With WC, we obtain for B20 AlPt (P2_13) (+1.6% biaxial strain in the (111) plane, other dimensions held) a D(E) averaged from about 0.2 eV below to about 0.2 eV above EF of 0.223 states/eV per atom.